At the r2SCAN+rVV10 level, TcKRbBr₆ [P-31c] shows an average electron effective mass of 18.00 m₀.

At the r2SCAN+rVV10 level, Ce₂GeAt₂ [P-3m1] shows an average electron effective mass of 0.48 m₀.

According to r2SCAN+U, MoMnSr₂O₆ [I4/m] has an average electron effective mass of 2.70 m₀.

According to DFT (r2SCAN), BiSr₂LiS₄ [Imma] has an average electron effective mass of 0.41 m₀.

According to r2SCAN+rVV10, OsRb₄N₃ [P-1] has an average electron effective mass of 1.10 m₀.

According to r2SCAN+rVV10, Ag(C₂H₆N₂S)(CN) [P-1] has an average electron effective mass of 2.20 m₀.

According to r2SCAN+rVV10, Na3CeNp2Se6 [C2/m] has an average electron effective mass of 0.59 m₀.

At the r2SCAN+rVV10 level, K₄Se₄H₂ [C2/m] shows an average electron effective mass of 0.74 m₀.

At the r2SCAN+rVV10 level, CuSiO3 [Pmma] shows an average electron effective mass of 11.00 m₀.

According to r2SCAN+rVV10, AgLaSrSe₃ [Pnma] has an average electron effective mass of 0.88 m₀.

At the DFT (r2SCAN) level, AlPrH₆ [R-3m] shows an average electron effective mass of 0.32 m₀.

At the DFT (r2SCAN) level, LiHoF4 [I41/a] shows an average electron effective mass of 0.60 m₀.